Computed values

| Compound | Symmetry | Theory | Debye temperature from elastic constants [K] |
|---|---|---|---|
| Fr2TiH6 | P-3m1 | DFT-PBEsol | 166.5 |